{"compound": "Zr₇Pd₁₆InGa₈", "space_group": "Fm3̄m, #225", "method": "DFT-PBEsol", "magnetic moment [Bohr magnetons per atom]": 0.00}
{"compound": "Ti₃Ir₂In₃", "space_group": "P6̄2m, #189", "method": "DFT-r2SCAN", "magnetic moment [Bohr magnetons per atom]": 0.00}
{"compound": "ordered Ta₀.₂₅Nb₀.₇₅C", "space_group": "Pm3̄m, #221", "method": "r2SCAN+rVV10", "magnetic moment [Bohr magnetons per atom]": 0.00}
{"compound": "TiNi₆Ge", "space_group": "P4/mmm, #123", "method": "DFT-r2SCAN", "magnetic moment [Bohr magnetons per atom]": 0.00}
{"compound": "Pt₂In₃", "space_group": "P3̄m1, #164", "method": "DFT-r2SCAN", "magnetic moment [Bohr magnetons per atom]": 0.00}
{"compound": "Ti₅Si₃B", "space_group": "P6₃/mcm, #193", "method": "DFT-r2SCAN", "magnetic moment [Bohr magnetons per atom]": 0.00}
{"compound": "ordered Rb₀.₅Na₂.₅Bi", "space_group": "P3m1, #156", "method": "r2SCAN+rVV10", "magnetic moment [Bohr magnetons per atom]": 0.00}
{"compound": "AgAlO2", "space_group": "Pna21", "method": "r2SCANh", "magnetic moment [Bohr magnetons per atom]": 0.00}
{"compound": "AuTl₅Bi₂", "space_group": "C2/c, #15", "method": "DFT-r2SCAN", "magnetic moment [Bohr magnetons per atom]": 0.00}
{"compound": "Sb2TeS2", "space_group": "Pnma", "method": "r2SCAN+rVV10", "magnetic moment [Bohr magnetons per atom]": 0.00}
{"compound": "ScSnTe₃", "space_group": "P2₁/m, #11", "method": "DFT-r2SCAN", "magnetic moment [Bohr magnetons per atom]": 0.00}
{"compound": "AgTaWO₆", "space_group": "R3, #146", "method": "DFT-r2SCAN", "magnetic moment [Bohr magnetons per atom]": 0.00}
{"compound": "Zn₁₆CrHf₇O₃₂", "space_group": "C2/m, #12", "method": "DFT-r2SCAN", "remark": "the magnetic order is undecided", "magnetic moment [Bohr magnetons per atom]": 0.04}
{"compound": "TiGeO₄", "space_group": "Cmmm, #65", "method": "r2SCANh", "magnetic moment [Bohr magnetons per atom]": 0.00}
{"compound": "Mn₂Pd₅Au₅", "space_group": "C2/m, #12", "method": "DFT-r2SCAN", "magnetic moment [Bohr magnetons per atom]": 0.79}
{"compound": "LiSbBr₄", "space_group": "P2/m, #10", "method": "r2SCAN+rVV10", "magnetic moment [Bohr magnetons per atom]": 0.00}
{"compound": "Tm₃Cu₃Sb₄", "space_group": "I4̄3d, #220", "method": "DFT-r2SCAN", "remark": "4f moments left out", "magnetic moment [Bohr magnetons per atom]": 0.00}
{"compound": "VNi2Ir", "space_group": "P4/mmm", "method": "DFT-r2SCAN", "remark": "the magnetic order is undecided", "magnetic moment [Bohr magnetons per atom]": 0.00}
{"compound": "TiSn₇O₁₆", "space_group": "R3̄, #148", "method": "r2SCANh", "magnetic moment [Bohr magnetons per atom]": 0.00}
{"compound": "MgHg2Te3", "space_group": "Cc", "method": "DFT-r2SCAN", "magnetic moment [Bohr magnetons per atom]": 0.00}
{"compound": "MgVO₃", "space_group": "Pnma, #62", "method": "r2SCAN+U", "magnetic moment [Bohr magnetons per atom]": 0.00}
{"compound": "Zr₄GaC₂", "space_group": "Cmcm, #63", "method": "DFT-PBEsol", "magnetic moment [Bohr magnetons per atom]": 0.00}
{"compound": "weberite-type Ag₂NiCrF₇", "method": "r2SCAN+U", "remark": "the magnetic order is undecided", "magnetic moment [Bohr magnetons per atom]": 0.00}
{"compound": "PdGeS3", "space_group": "C2/m", "method": "r2SCAN+rVV10", "magnetic moment [Bohr magnetons per atom]": 0.00}